Calculated properties

Task: estimate the DFT-PBEsol result for Cd₂HgS₃ [I4̄m2] (biaxially strained by -2% in the (001) plane).
Answer: E(ε) − E(0) 3.085 meV atom⁻¹ and average of the two in-plane principal stresses (tension taken as positive) -0.950 GPa

Task: estimate the DFT (LDA) result for titanium dioxide-II (-1.5% strain applied along the [001] axis).
Answer: E(ε) − E(0) 2.008 meV atom⁻¹ and axial stress under uniaxial loading (tensile positive) -4.044 GPa

Task: estimate the SevenNet-0 (machine-learned potential) result for ZrTa₂C₃ [P2₁/m] (+1% strain applied along the [001] axis).
Answer: E(ε) − E(0) 0.941 meV atom⁻¹ and axial stress under uniaxial loading (tensile positive) 2.552 GPa

Q: What does BKS (force field) give for stishovite (silica) (+0.75% [110]/[001] shear strain)?
A: The E(ε) − E(0) is 0.368 meV atom⁻¹ and the τ is 2.062 GPa.

Task: estimate the revPBE result for a sheet of W₃Se₅S (+2% equibiaxial in-plane strain).
Answer: E(ε) − E(0) 10.49 meV atom⁻¹ and mean normal membrane stress (tension positive) 2.650 N/m

Task: estimate the DFT (LDA) result for hexagonal boron nitride (+0.8% strain applied along the [112̄0] axis).
Answer: E(ε) − E(0) 1.430 meV atom⁻¹ and axial stress under uniaxial loading (tensile positive) 6.839 GPa

Q: What does PET-OMat-S (machine-learned potential) give for MnFeNi6 [P4/mmm] (+1.6% uniaxial strain along [001])?
A: The E(ε) − E(0) is 1.283 meV atom⁻¹ and the axial stress under uniaxial loading (tensile positive) is 2.391 GPa.

Q: What does PET-OMat-S (machine-learned potential) give for TaNi3Cu3Ga [Pmmm] (-2.4% uniaxial strain along [100])?
A: The E(ε) − E(0) is 0.999 meV atom⁻¹ and the axial stress under uniaxial loading (tensile positive) is -1.007 GPa.